HSE06 + one-dimensional multiphonon theory gives a complex of a Si vacancy and a N vacancy in β-Si3N4 (N site, CN = 3 (Si), d_avg = 1.73 Å, M = 1 μB (q = 0), 0 μB (q = -1), metastable at q = -1) (remark: from an extrapolated curve; other routes probably dominate; such values missed their lab check badly, and real capture can be far faster) a direct multiphonon hole capture cross-section at 300 K, charge state -1 of 4.6e-18 cm², a direct multiphonon hole capture cross-section at 150 K, charge state -1 of 7.3e-18 cm², a direct multiphonon hole capture cross-section at 450 K, charge state -1 of 4.5e-18 cm², a direct multiphonon rate coefficient for hole capture at T = 300 K into the defect with initial charge q = -1 of 5.3e-11 cm³/s and an Ea of the hole-capture cross-section σp(T) around 300 K (initial charge state q = -1) of -0.01 eV. r2SCAN + one-dimensional multiphonon theory with HSE06 coupling predicts that a complex of N at an interstitial site and H at an interstitial site in baddeleyite-type HfO2 (net magnetization 0 μB (q = 0), 1 μB (q = -1)) (remark: one charge is never the lowest (negative U); the host also self-traps holes; other routes probably dominate; such values missed their lab check badly, and real capture can be far faster) has a direct multiphonon hole capture cross-section at 300 K, charge state -1 of 1e-17 cm².